DFT results

Within PET-OMat-S (machine-learned potential), PdMoTa2 [P4/mmm] is found to have a lowest zone-centre optic mode frequency (negative when imaginary) of 92.98 cm-1.
Within PET-OMat-S (machine-learned potential), CoRh5 [P-3m1] is found to have a lowest zone-centre optic mode frequency (negative when imaginary) of 70.26 cm-1.
Within GGA-PBEsol, Ca4AlSn3 [I4/mcm] is found to have a lowest zone-centre optic mode frequency (negative when imaginary) of 68.44 cm-1.
In2AlBSb4 [Cm] was studied in GGA-PBEsol, where its lowest zone-centre optic mode frequency (negative when imaginary) equals 25.80 cm-1.
LaCaPTe [R3m] was studied in GGA-PBEsol, where its lowest zone-centre optic mode frequency (negative when imaginary) equals 95.74 cm-1.
GaIrYLa [Amm2] was studied in GGA-PBEsol, where its lowest zone-centre optic mode frequency (negative when imaginary) equals 38.46 cm-1.
AlCo2Ta2Sb [I-42d] was studied in GGA-PBEsol, where its lowest zone-centre optic mode frequency (negative when imaginary) equals 100.5 cm-1.
Zn5NiSc6 [Cmmm] was studied in PET-OMat-S (machine-learned potential), where its lowest zone-centre optic mode frequency (negative when imaginary) equals 61.01 cm-1.